formula; symmetry; functional; result
PtSeS; C2/m; r²SCAN+rVV10; "hole effective mass at 19° from [101] 0.85 m_0; hole effective mass along the b axis 1.2 m_0; hole effective mass at 15° from [10−1] 2.1 m_0"
C12H22CdCl2N4S2; P-1; r²SCAN+rVV10; "effective mass of holes at 2° to the a-axis 4.6 m_0; hole effective mass at 11° from [01−1] 36 m_0"
FrK3H4; I4/mmm; r²SCAN+rVV10; "m* of holes parallel to the (001) plane 0.78 m_0; mh* (∥ c) 2.1 m_0"
alpha-zinc chloride; -; r²SCAN+rVV10; "m* of holes parallel to the (001) plane 2.0 m_0; mh* (∥ c) 1.9 m_0"
NaGdCu2F8; I422; r²SCAN; m* of holes parallel to the (001) plane 19 m_0
SrCaS2; P4/nmm; r²SCAN+rVV10; "m* of holes parallel to the (001) plane 0.87 m_0; mh* (∥ c) 1.1 m_0"
K4BaV6O18; R3c; r²SCAN; "m* of holes parallel to the (001) plane 12 m_0; mh* (∥ c) 17 m_0"
TlAlTe2; I4/mcm; r²SCAN+rVV10; "m* of holes parallel to the (001) plane 0.36 m_0; mh* (∥ c) 4.3 m_0"
Na2Y2NpSe6; C2/m; r²SCAN+rVV10; "effective mass of holes at 2° to the a-axis 4.1 m_0; hole effective mass along the b axis 8.6 m_0; hole effective mass at 2° from the normal to the ab plane 27 m_0"
PbRuF5; C2/c; r²SCAN; "mh* (∥ c) 2.3 m_0; effective hole mass mh along the reciprocal axis a* 41 m_0"
LaVO2(IO3)4·H2O; P21; r²SCAN; "mh* (11° from a*) 12 m_0; hole effective mass at 11° from the c axis 16 m_0; hole effective mass along the b axis 22 m_0"
C17H15NS; P21; r²SCAN+rVV10; "hole effective mass at 3° from [101] 1.6 m_0; hole effective mass along the b axis 4.5 m_0; hole effective mass at 18° from [10−1] 28 m_0"